DFT results

[rev-vdW-DF2] HCOOH* → CHOH* + O* step on the (211) facet of Ir precovered with 1.6 hfac per nm², 1.82 nm² cell, hfac: hexafluoroacetylacetonate (remark: this method missed its lab check on clean surfaces' barriers; the clean surface's cell may differ in width): energy of the transition state less that on the clean surface, both relative to the gas = 0.00 eV
[optB88-vdW//rev-vdW-DF2] reaction H2* → 2 H* on Mo(110) precovered with 1.7 PhMe per nm², lateral cell area: 1.75 nm² (remark: the same calculation in rev-vdW-DF2 missed its lab check on clean surfaces' barriers; the search may have missed a lower arrangement of the layer; the clean surface's cell may differ in width): energy of the transition state less that on the clean surface, both relative to the gas = 0.01 eV
[optB88-vdW//rev-vdW-DF2] reaction Ru(acac)2(CO)2* + O* → Ru(acac)2(CO)* + CO2* on Ru(0001) precovered with 7.5 O per nm², 1.59 nm² cell, acac: acetylacetonate (remark: the same calculation in rev-vdW-DF2 missed its lab check on clean surfaces' barriers; only an estimate, as no saddle converged; the clean surface's cell may differ in width; the clean surface's value is doubtful): energy of the transition state less that on the clean surface, both relative to the gas = 2.22 eV
[rev-vdW-DF2] H2(ads) → 2 H(ads) on Rh(111) covered with 7.9 NH nm⁻², lateral cell area: 1.01 nm² (remark: this method missed its lab check on clean surfaces' barriers; the layer rearranges into a higher form than its reference, and a lower one may exist; it binds differently on the clean surface): energy of the transition state less that on the clean surface, both relative to the gas = 0.68 eV